First-principles data

RPBE run on diffusion of titanium along the Σ3 (111)[1-10] symmetrical tilt grain boundary in face-centered cubic copper (remark: the same calculation in r2SCAN missed its lab check) finished: E_m of the substitutional Ti–Cu vacancy pair along [1-10] = 0.62 eV, E_m of the substitutional Ti–Cu vacancy pair along [11-2] = 0.62 eV